Within binary-encounter-Bethe (BEB) theory on Hartree-Fock orbitals with an ωB97M-V threshold, gaseous W(NtBu)(NMe2) (name: (tert-butylimido)(dimethylamido)tungsten) (remark: not checked against measurements; its ionization threshold is unsure; Hartree-Fock's electronic state may differ from DFT's; a ground state's spin is unsure) is found to have a 8 eV total electron ionisation (EI) cross-section of 0.137 Å², a 10 eV total electron ionisation (EI) cross-section of 0.628 Å², a 12 eV total electron ionisation (EI) cross-section of 1.74 Å², a 15 eV total electron ionisation (EI) cross-section of 4.07 Å², a 20 eV total electron ionisation (EI) cross-section of 9.50 Å² and a 30 eV total electron ionisation (EI) cross-section of 17.4 Å².
Within binary-encounter-Bethe (BEB) theory on Hartree-Fock orbitals with an ωB97M-V threshold, gaseous Ge(SiH3)3 (name: tris(silyl)germanium) (remark: not checked against measurements) is found to have a 8 eV total electron ionisation (EI) cross-section of 0.0843 Å², a 10 eV total electron ionisation (EI) cross-section of 0.518 Å², a 12 eV total electron ionisation (EI) cross-section of 1.50 Å², a 15 eV total electron ionisation (EI) cross-section of 3.86 Å², a 20 eV total electron ionisation (EI) cross-section of 8.23 Å² and a 30 eV total electron ionisation (EI) cross-section of 13.9 Å².
gaseous Co(NMe2)2 (name: bis(dimethylamido)cobalt) was studied in binary-encounter-Bethe (BEB) theory on Hartree-Fock orbitals with an ωB97M-V threshold (remark: not checked against measurements; its ionization threshold is unsure; Hartree-Fock's electronic state may differ from DFT's), where its 8 eV total electron ionisation (EI) cross-section equals 0.108 Å², its 10 eV total electron ionisation (EI) cross-section equals 0.593 Å², its 12 eV total electron ionisation (EI) cross-section equals 1.29 Å², its 15 eV total electron ionisation (EI) cross-section equals 2.81 Å², its 20 eV total electron ionisation (EI) cross-section equals 6.50 Å² and its 30 eV total electron ionisation (EI) cross-section equals 12.2 Å².
Within binary-encounter-Bethe (BEB) theory on Hartree-Fock orbitals with an ωB97M-V threshold, gaseous In(dmp) (name: (3-dimethylaminopropyl)indium) (remark: not checked against measurements) is found to have a 8 eV total electron ionisation (EI) cross-section of 0.701 Å², a 10 eV total electron ionisation (EI) cross-section of 1.59 Å², a 12 eV total electron ionisation (EI) cross-section of 2.56 Å², a 15 eV total electron ionisation (EI) cross-section of 4.42 Å², a 20 eV total electron ionisation (EI) cross-section of 8.30 Å² and a 30 eV total electron ionisation (EI) cross-section of 14.1 Å².
gaseous PhNHMe (name: N-methylaniline) was studied in binary-encounter-Bethe (BEB) theory on Hartree-Fock orbitals with an ωB97M-V threshold (remark: not checked against measurements), where its 8 eV total electron ionisation (EI) cross-section equals 0.0993 Å², its 10 eV total electron ionisation (EI) cross-section equals 0.768 Å², its 12 eV total electron ionisation (EI) cross-section equals 1.62 Å², its 15 eV total electron ionisation (EI) cross-section equals 3.18 Å², its 20 eV total electron ionisation (EI) cross-section equals 6.60 Å² and its 30 eV total electron ionisation (EI) cross-section equals 12.0 Å².
gaseous SnH2(vinyl) (name: dihydrido(vinyl)tin) was studied in binary-encounter-Bethe (BEB) theory on Hartree-Fock orbitals with an ωB97M-V threshold (remark: not checked against measurements), where its 8 eV total electron ionisation (EI) cross-section equals 0.0488 Å², its 10 eV total electron ionisation (EI) cross-section equals 0.445 Å², its 12 eV total electron ionisation (EI) cross-section equals 1.03 Å², its 15 eV total electron ionisation (EI) cross-section equals 2.50 Å², its 20 eV total electron ionisation (EI) cross-section equals 4.80 Å² and its 30 eV total electron ionisation (EI) cross-section equals 7.81 Å².
Within binary-encounter-Bethe (BEB) theory on Hartree-Fock orbitals with an ωB97M-V threshold, gaseous HfEt(NMe2)2 (name: bis(dimethylamido)(ethyl)hafnium) (remark: not checked against measurements; Hartree-Fock's electronic state may differ from DFT's) is found to have a 8 eV total electron ionisation (EI) cross-section of 0.709 Å², a 10 eV total electron ionisation (EI) cross-section of 1.46 Å², a 12 eV total electron ionisation (EI) cross-section of 2.72 Å², a 15 eV total electron ionisation (EI) cross-section of 5.11 Å², a 20 eV total electron ionisation (EI) cross-section of 10.6 Å² and a 30 eV total electron ionisation (EI) cross-section of 18.5 Å².
gaseous InH2(NEtMe) (name: (ethylmethylamido)dihydridoindium) was studied in binary-encounter-Bethe (BEB) theory on Hartree-Fock orbitals with an ωB97M-V threshold (remark: not checked against measurements), where its 8 eV total electron ionisation (EI) cross-section equals 0.0407 Å², its 10 eV total electron ionisation (EI) cross-section equals 0.466 Å², its 12 eV total electron ionisation (EI) cross-section equals 1.04 Å², its 15 eV total electron ionisation (EI) cross-section equals 2.51 Å², its 20 eV total electron ionisation (EI) cross-section equals 5.79 Å² and its 30 eV total electron ionisation (EI) cross-section equals 10.5 Å².